Simulation summary

an extra N atom in amorphous Ru37Ta37N26, in one cell, at the highest saddle of the easiest endless path, with nearby atoms Ta 1.93, Ru 1.98, Ta 2.12 Å away by r²SCAN (remark: a learned potential made the glass) => imaginary wavenumber of N with the host held fixed, lowest of its three modes 193 1/cm, ν$_2$ of N (fixed host, ν$_1$ ≤ ν$_2$ ≤ ν$_3$) 565 1/cm, highest of the three N vibrational frequencies with host atoms fixed 647 1/cm